Calculations on tetragonal W$_{3}$HfN$_{2}$ in P4mm with PET-OMat-S (machine-learned potential) yield an E$_{form}$ of -0.57 eV atom⁻¹.

With optB88-vdW, we obtain for PbMg7S6Se2 in P3m1 (remark: doubtful: it includes the strain energy of another functional's geometry) an E$_{form}$ of -1.49 eV atom⁻¹.

With r2SCAN, we obtain for tetragonal Pt$_{3}$MoSi$_{2}$ in P4/mmm an E$_{form}$ of -0.18 eV atom⁻¹.

With LDA, we obtain for orthorhombic InV$_{3}$N in Cmcm (remark: doubtful: it includes the strain energy of another functional's geometry) an E$_{form}$ of -0.63 eV atom⁻¹.